Computed values

Li9Al4 (space group P-1), (100) surface, 8.7 Å film by PET-MAD-S 1.6 (machine-learned potential) -> surface energy 0.98 J m⁻²
(112̄0)-oriented WZ AlAs surface, 8.0 Å film by GGA-PBEsol -> surface energy 0.73 J m⁻²
(112̄0)-oriented CLi₄SrTe surface (space group R3m, rhombohedral), 10.6 Å film by GGA-PBEsol (remark: doubtful: it includes the strain energy of another functional's geometry) -> surface energy 0.30 J m⁻²
(110)-oriented CoNi surface (space group P4/mmm, tetragonal), 6.9 Å film by LDA (remark: doubtful: it includes the strain energy of another functional's geometry) -> surface energy 3.03 J m⁻²
(101̄0)-oriented BaCu surface (space group P6₃/mmc, hexagonal), 7.7 Å film by r²SCAN -> surface energy 0.62 J m⁻²
(110)-oriented zinc blende InP surface (space group F4̄3m, cubic), 12.5 Å film by LDA (remark: doubtful: it includes the strain energy of another functional's geometry) -> surface energy 0.82 J m⁻²; vs experiment: surface energy = 0.86 J/m² ((110) face, fracture surface energy)
(112̄0)-oriented Al₂InNP₂ surface (space group P3m1, trigonal), 3.7 Å film by LDA (remark: doubtful: it includes the strain energy of another functional's geometry) -> surface energy 0.47 J m⁻²
(112̄0)-oriented GaN₂Sc surface (space group P3m1, trigonal), 10.2 Å film by vdW-DF-C09 (remark: doubtful: it includes the strain energy of another functional's geometry) -> surface energy 1.64 J m⁻²
(010)-oriented O₇Sc₂SiTi surface (space group Cm, monoclinic), 8.7 Å film by rigid-ion Morse (force field) -> surface energy 1.52 J m⁻²
(100)-oriented O₄TiW surface (space group I4̄m2, tetragonal), 3.9 Å film by GGA-PBEsol -> surface energy 0.89 J m⁻²
(112̄0)-oriented FePd surface (space group R3̄m, rhombohedral), 8.2 Å film by GGA-PBE -> surface energy 1.64 J m⁻²
(110)-oriented cubic GaP surface, 3.8 Å film by SCAN (remark: doubtful: it includes the strain energy of another functional's geometry) -> surface energy 0.73 J m⁻²; vs experiment: surface energy = 1.9 J/m² (zinc-blende, (110) face)
(010)-oriented IrSi₂Ti surface (space group Pmc2₁, orthorhombic), 4.7 Å film by GGA-PBE -> surface energy 1.44 J m⁻²
Li4NH (space group I41/a), (110) surface, 5.1 Å film by LAK (remark: doubtful: it includes the strain energy of another functional's geometry) -> surface energy 0.85 J m⁻²
(100)-oriented MoTaW surface (space group I4mm, tetragonal), 4.8 Å film by GGA-PBEsol -> surface energy 3.86 J m⁻²
Ti3MoN2 (space group Imm2), (100) surface, 4.2 Å film by PET-MAD-S 1.6 (machine-learned potential) -> surface energy 2.08 J m⁻²